First-principles data

## Al<sub>5</sub>C<sub>3</sub>N(10-10) surface in P6<sub>3</sub>mc, No. 186, Al<sub>3</sub>CN termination above Al<sub>4</sub>C<sub>4</sub>
r2SCAN results
surface energy γ: 1.64 J m-2

## BiIn2IrO8 in Cmmm, (010) surface, ending in 2 O over BiIn2IrO4
r2SCAN results
surface energy γ: 0.63 J m-2

## Cu(BF4)2 (010) surface in No. 12, 2 F termination above CuB2F4
r2SCAN+rVV10 results
surface energy γ: 0.12 J m-2

## manganese aluminum chromium oxide (MnAlCrO<sub>4</sub>) in Imma, No. 74, (1 1 0)-oriented surface, half a plane of Mn termination above 2 O
r2SCAN+U results
surface energy γ: 1.57 J m-2

## bismuth scandium molybdenum oxide (BiScMoO<sub>6</sub>) in P-31c, No. 163, (0001)-oriented surface, half a plane of Bi termination above 3 O
r2SCAN results
surface energy γ: 0.29 J m-2

## BiCaS<sub>2</sub>F(1 0 0) surface in P4/nmm, No. 129, BiCaS2F termination above BiCaS2F
r2SCAN+rVV10 results
surface energy γ: 0.70 J m-2

## orthorhombic AGS(0 1 0) surface, S termination above AgGa
r2SCAN results
surface energy γ: 0.42 J m-2

## CdGeAsP(0 1 0) surface in Cc, No. 9, P termination above Ge
r2SCAN results
surface energy γ: 0.64 J m-2

## EuBi2O4I in P4/mmm, (001) surface, ending in half a plane of I over Bi
r2SCAN results
surface energy γ: 0.27 J m-2

## B1 calcium telluride(2 1 0) surface, half a plane of CaTe termination above CaTe
r2SCAN+rVV10 results
surface energy γ: 0.69 J m-2

## KNiGa2(PO4)3·2H2O in C2/c, (110) surface, ending in O over H, half a plane of O and P
r2SCAN+U results
surface energy γ: 0.75 J m-2

## tungsten aluminum boride MAB phase(1 0 0) surface, WAlB termination above WAlB
r2SCAN results
surface energy γ: 3.13 J m-2

## CoPt in Pmma, (001) surface, ending in Pt over Co
r2SCAN results
surface energy γ: 1.77 J m-2

## scandium ruthenium silicide (Sc<sub>3</sub>RuSi<sub>3</sub>) in Pnma, No. 62, (1 0 1)-oriented surface, Ru termination above ScSi
r2SCAN results
surface energy γ: 1.63 J m-2

## barium tin fluoride (Ba<sub>2</sub>SnF<sub>8</sub>) in C2/m, No. 12, (0 1 0)-oriented surface, 2 F termination above Ba<sub>2</sub>SnF<sub>4</sub>
r2SCAN results
surface energy γ: 0.23 J m-2

## samarium chromium carbide (Sm<sub>2</sub>Cr<sub>2</sub>C<sub>3</sub>) in C2/m, No. 12, (1 0 0)-oriented surface, half a plane of C termination above Sm
r2SCAN results
surface energy γ: 1.91 J m-2

## PaCl5 in C2/c, (110) surface, ending in Cl over Cl and Cl
r2SCAN+rVV10 results
surface energy γ: 0.09 J m-2

## CuAu-ordered AlGaN<sub>2</sub>(0 0 1) surface, half a plane of Ga termination above N
r2SCAN results
surface energy γ: 3.36 J m-2

## lanthanum zinc telluride (La<sub>5</sub>ZnTe<sub>4</sub>) in I4/m, No. 87, (1 0 0)-oriented surface, half a plane of LaZn termination above LaTe
r2SCAN+rVV10 results
surface energy γ: 0.85 J m-2

## K3GaTe3 in P21/c, (100) surface, ending in KTe over K
r2SCAN+rVV10 results
surface energy γ: 0.22 J m-2

## magnesium gallium tin arsenide (MgGa<sub>2</sub>SnAs<sub>4</sub>) in I-42m, No. 121, (1 0 1)-oriented surface, half a plane of Mg termination above As
r2SCAN+rVV10 results
surface energy γ: 1.03 J m-2

## titanium niobium carbide (Ti<sub>2</sub>NbC<sub>2</sub>) in C2/c, No. 15, (1 3 1)-oriented surface, Ti<sub>2</sub>NbC<sub>2</sub> termination above Ti<sub>2</sub>NbC<sub>2</sub>
r2SCAN results
surface energy γ: 2.05 J m-2

## LuH3 in P-3c1, (10-10) surface, ending in H over LuH2
r2SCAN results
surface energy γ: 1.20 J m-2

## copper cadmium fluoride (CuCdF<sub>4</sub>) in I4/mcm, No. 140, (1 0 0)-oriented surface, 2 F termination above CuCd
r2SCAN results
surface energy γ: 0.55 J m-2

## Ag2TeS3 in Cmc21, (100) surface, ending in S over Ag
r2SCAN+rVV10 results
surface energy γ: 0.23 J m-2

## rh-indium sesquioxide(01-12) surface, O termination above In
r2SCAN results
surface energy γ: 1.32 J m-2

## TbCo3B2 in P6/mmm, (11-20) face, top layer half a plane of Co, then TbCoB2
r2SCAN results
surface energy γ: 2.82 J m-2

## double perovskite Ba2MgWO6 in Fm-3m, (110) surface, ending in 2 O over Ba2MgWO2
r2SCAN results
surface energy γ: 1.17 J m-2

## HfTe in P-6m2, (0001) surface, ending in half a plane of Te over Hf
r2SCAN results
surface energy γ: 1.25 J m-2

## magnesium nickel oxide (MgNiO<sub>3</sub>) in R-3, No. 148, (0001)-oriented surface, Mg termination above 3 O
r2SCAN+U results
surface energy γ: 1.00 J m-2

## barium cobalt germanide (BaCo<sub>2</sub>Ge<sub>2</sub>) in I4/mmm, No. 139, (1 0 3)-oriented surface, Co termination above Ge
r2SCAN results
surface energy γ: 0.87 J m-2

## yttrium tantalate(0 1 0) surface in P2<sub>1</sub>/c, No. 14, O termination above O and YTa
r2SCAN results
surface energy γ: 1.14 J m-2